Calculated properties

Compound	Symmetry	Case	Method	Remark	Result
InPd2Y2	P4/mbm, no. 127	-	CHGNet 0.3.0 (machine-learned potential)	-	single-crystal elastic constant C44 12.79 GPa; ν_VRH 0.426; longitudinal acoustic velocity (polycrystalline average) 3.380 km s⁻¹; transverse sound velocity v_t of the polycrystalline aggregate 1.210 km s⁻¹; θ_D from elastic constants 144.9 K
SnHf3O8	R-3m, no. 166	-	DFT-r2SCAN	-	calculated minimum vertical band gap 3.719 eV
Fe8VHf3	R3m, no. 160	-	DFT-r2SCAN	doubtful	E_form -0.2 eV/atom
Mo2RuSiN2	P4mm, no. 99	-	DFT-PBEsol	-	density of states within about 0.2 eV of the Fermi energy 0.773 states/eV per atom
ordered Ta0.5Nb0.5Pd3	P-6m2, no. 187	-2% biaxial strain in the (11-20) plane	BEEF-vdW	-	calculated electronic band gap 0.0 eV
Ga4CuNi5	P4/mmm, no. 123	-2.4% biaxial strain in the (001) plane	vdW-DF2	-	calculated electronic band gap 0.0 eV
IrPtGeSi	Pm, no. 6	-0.75% biaxial strain in the (010) plane	r²SCAN+rVV10	-	density of states within about 0.2 eV of the Fermi energy 0.135 states/eV per atom
LaCuAl4Ge2	R-3m	-	vdW-DF	-	cell volume per atom 21 Å3/atom
double perovskite Ba2CdWO6	Fm-3m	-	DFT-PBEsol	-	B_0 134 GPa
Zr3Hf3GeSi2	P-62m, no. 189	-	DFT (LDA)	-	E_form -0.7 eV/atom
Zn3STe2	C222, no. 21	-	DFT-HSE06	-	E_form -0.5 eV/atom
Pt3SnZrSe10	P3m1, no. 156	-	rVV10	-	cell volume per atom 24 Å3/atom